Simulation summary

PBEsol on HSE06 geometries gives a pair made of aluminum replacing hafnium and yttrium replacing hafnium in monoclinic hafnium oxide (P2_1/c) (charge -1, spin 1/2, about C1 symmetry, nucleus: Y with 7 O at 2.14 to 2.53 Å, part of the defect, 2.53 Å from the atom with the most spin) (remark: this charge is never the stable one) a net spin on the atom (in its Voronoi cell) of 0.010 electrons. PBEsol on HSE06 geometries gives a pair made of hafnium replacing lanthanum and yttrium replacing lanthanum in hexagonal lanthanum oxide (P-3m1) (charge 0, spin 1/2, about C1 symmetry, nucleus: La with 7 O at 2.34 to 2.75 Å, 3.85 Å from the atom with the most spin) a net spin on the atom (in its Voronoi cell) of 0.008 electrons. r2SCAN on HSE06 geometries gives a pair made of a substitutional selenium dopant and the fluorine interstitial in silicon (Si) (charge 0, spin 1/2, about Cs symmetry, nucleus: Si with 3 Si at 2.34 to 2.35 Å and 1 Se at 2.42 Å, with the most spin, mean of 2 alike) (remark: probably depends on the cell's size; sensitive to the k-mesh) a net spin on the atom (in its Voronoi cell) of 0.065 electrons. r2SCAN on HSE06 geometries predicts that a pair made of fluorine replacing carbon and vanadium replacing silicon in 4H-silicon carbide (P6_3mc) (4H polytype, charge +3, spin 1/2, on the quasi-cubic site of C and the quasi-cubic site of Si, about C1 symmetry, nucleus: Si with 4 C at 1.85 to 1.94 Å and 1 V at 2.62 Å, 2.62 Å from the atom with the most spin) has a net spin on the atom (in its Voronoi cell) of 0.018 electrons. DD-PBE0 on HSE06 geometries predicts that a pair made of calcium replacing aluminum and zirconium replacing aluminum in α-alumina (R-3c) (charge +1, spin 1/2, about C1 symmetry, nucleus: Al with 6 O at 1.85 to 1.98 Å, 1.87 Å from the atom with the most spin) has a net spin on the atom (in its Voronoi cell) of -0.005 electrons. DD-PBE0 on HSE06 geometries predicts that a pair made of an arsenic-on-gallium antisite and the hydrogen interstitial in gallium arsenide (GaAs) (charge 0, spin 1/2, about C3v symmetry, nucleus: Ga with 4 As at 2.45 Å, 6.08 Å from the atom with the most spin, mean of 3 alike) (remark: this charge is never the stable one) has a net spin on the atom (in its Voronoi cell) of 0.004 electrons. DD-PBE0 on HSE06 geometries gives a substitutional tungsten dopant in germanium (Ge) (at the measured lattice, charge 0, spin 1, about Td symmetry, nucleus: Ge with 3 Ge at 2.45 Å and 1 W at 2.48 Å, 2.48 Å from the atom with the most spin, mean of 4 alike) a net spin on the atom (in its Voronoi cell) of 0.020 electrons. PBEsol on HSE06 geometries gives a pair made of silver replacing zinc and silicon replacing zinc in zinc oxide (ZnO) (charge +2, spin 1/2, about C1 symmetry, nucleus: Si with 4 O at 1.63 to 1.67 Å, part of the defect, 3.59 Å from the atom with the most spin) a net spin on the atom (in its Voronoi cell) of 0.000 electrons.